First-principles data

RPBE ΔSCF on r2SCAN+rVV10 geometries predicts that an O atom (bonded to H and C, and to 2 Mo of the surface) of intact adsorbed EtOH on Mo(110) surface with a 1/2 ML (2×1) oxygen overlayer in threefold sites (adsorption density 0.89 nm⁻²) has a BE(O 1s) relative to the Fermi edge with single-line experimental calibration of 533.83 eV.

HSE06 ΔSCF on r2SCAN+rVV10 geometries predicts that a surface O atom (bonded to 3 Zr, and to Hf of the adsorbate; 0.7 Å below the adsorbate-free surface's top heavy atom) beside intact adsorbed HfCl4 on hydroxylated monoclinic ZrO2(-111), with 4.5 bridging OH per nm² (coverage 0.75 per nm²) (remark: its lab check passed, but had no case like this; a bond of the surface opens) has an E_B(O 1s) (adsorbate-free surface E_vac = 0, calibrated to one experimental line) of 535.00 eV and an O 1s BE shift from the substrate signal of 0.37 eV.

PBEsol ΔSCF on r2SCAN+rVV10 geometries gives an O atom (in ClOS; bonded to S, and to Hf of the surface) of reacted SOCl2 (split into ClO2S (with O from the slab, on Hf) and Cl (on Hf)) on amorphous HfO2 with 6.7 OH per nm² (coverage 0.84 per nm²) (remark: its lab check passed, but had no case like this; one small patch, and a learned potential made the glass; other products may be lower) an E_B(O 1s) (adsorbate-free surface E_vac = 0, calibrated to one experimental line) of 536.37 eV and an O 1s BE shift from the substrate signal of 1.86 eV.

RPBE ΔSCF on r2SCAN+rVV10 geometries gives an O atom (bonded to H and C) of intact adsorbed EtCOOH on clean Si-Co-Si trilayer-terminated CoSi₂(111) (adsorption density 0.91 nm⁻²) (remark: its lab check passed, but had no case like this; at best metastable, as a reacted form is lower) a BE(O 1s) relative to the Fermi edge with single-line experimental calibration of 533.34 eV.

HSE06 ΔSCF on r2SCAN+rVV10 geometries gives a surface O atom (bonded to 2 Si, and to Hf of the adsorbate; 1.5 Å below the adsorbate-free surface's top heavy atom; one of 2 alike) beside intact adsorbed HfCl4 on amorphous SiO₂ surface at a coverage of 4.1 Si-CH₃ groups per nm² (adsorption density 0.69 nm⁻²) (remark: its lab check passed, but had no case like this; one small patch, and a learned potential made the glass; at best metastable, as a reacted form is lower) an E_B(O 1s) (adsorbate-free surface E_vac = 0, calibrated to one experimental line) of 537.82 eV and an O 1s BE shift from the substrate signal of 0.54 eV.

r2SCAN ΔSCF on r2SCAN+rVV10 geometries gives a surface O atom (bonded to 2 Zn, and to In of the adsorbate; 0.2 Å above the adsorbate-free surface's top heavy atom) beside the adsorbed product of the step O-InMe2* + H2O → O-InMe(OH)* + CH4 (earlier: InMe3 binds at O-H and loses Me as CH4) on hydroxylated wurtzite ZnO(0001) (5.6 bridging OH/nm²) (adsorption density 0.92 nm⁻²) (remark: its lab check passed, but had no case like this; the slab has an unscreened polarization field; the slab's own field lowers the top's lines by roughly 0.2 eV against the substrate's; the product may have lower forms) an E_B(O 1s) (adsorbate-free surface E_vac = 0, calibrated to one experimental line) of 532.40 eV, an O 1s BE shift from the substrate signal of -0.88 eV and an O 1s XPS shift due to initial-state effects, measured from the substrate's own peak of -0.86 eV.

HSE06 ΔSCF on r2SCAN+rVV10 geometries predicts that a surface O atom (bonded to H and Al, and to W of the adsorbate; 0.1 Å below the adsorbate-free surface's top heavy atom) beside intact adsorbed WF6 on amorphous Al2O3 with 7.2 OH per nm² (coverage 0.90 per nm²) (remark: its lab check passed, but had no case like this; one small patch, and a learned potential made the glass; the surface is metastable, as it has a lower form; a bond of the surface opens) has an E_B(O 1s) (adsorbate-free surface E_vac = 0, calibrated to one experimental line) of 538.21 eV and an O 1s BE shift from the substrate signal of 2.22 eV.

r2SCAN ΔSCF on r2SCAN+rVV10 geometries predicts that an O atom (in MoO2; bonded to Mo, and to 3 Co of the surface) of the adsorbed product of the step MoO2Cl* → MoO2* + Cl* (earlier: MoO2Cl2 dissociates at its bond to Cl) on bare Co(0001) (coverage 1.19 per nm²) (remark: its lab check passed, but had no case like this; the product may have lower forms) has a BE(O 1s) relative to the Fermi edge with single-line experimental calibration of 530.31 eV.